Within r2SCAN+rVV10, Li2YAgP2 in P3m1 is found to have a formation energy of -0.97 eV/atom.